r²SCAN+rVV10 gives C$_{13}$H$_{21}$ClO$_{4}$ in P$\bar{1}$ a formation energy of -0.3 eV/atom.
DFT (r2SCAN) gives NbRhIr$_{2}$ in P4/mmm a volume of 15 Å³/atom.
DFT (r2SCAN) predicts that Y4MgAg3 in Pmmm has a mean Bader basin volume (Y) of 18.7 Å³, a mean Bader basin volume (Mg) of 22.5 Å³ and a mean Bader basin volume (Ag) of 33.3 Å³.
r²SCAN+U+rVV10 predicts that Na$_{3}$MoCl$_{6}$ in P$\bar{3}$1c has an other spins edge below the valence band top of 1.01 eV and an other spins edge above the conduction band bottom of 0.42 eV.
DFT (r2SCAN) predicts that La$_{3}$Mg$_{2}$Au$_{3}$In in Amm2 has a mean Bader basin volume (La) of 23.9 Å³, a mean Bader basin volume (Mg) of 8.8 Å³, a mean Bader basin volume (Au) of 37.1 Å³ and a mean Bader basin volume (In) of 27.6 Å³.
r²SCAN+rVV10 predicts that Cs$_{3}$AuO in P6$_{3}$/mmc has an electron density of states mass of 1.3 m_e, an effective density of conduction states at 300 K of 3.9e+19 per cm³, a distance to the next conduction band of 0.34 eV, a hole mass of 14 m_e, a hole density of states mass of 16 m_e and an effective density of valence states at 300 K of 1.6e+21 per cm³.
DFT (r2SCAN) gives TiFe$_{2}$Ni in P4/mmm a formation energy of -0.1 eV/atom.
DFT (r2SCAN) gives La3Al4Si2 in C2/m a plasma frequency of 3.17 eV, a rms Fermi velocity of 5.32 ×10⁵ m/s, a resistivity times mean free path of 27.0 ×10⁻¹⁶ Ω m², a lowest plasma frequency of 2.51 eV, a highest plasma frequency of 3.47 eV and a resistivity times mean free path along best axis of 22.8 ×10⁻¹⁶ Ω m².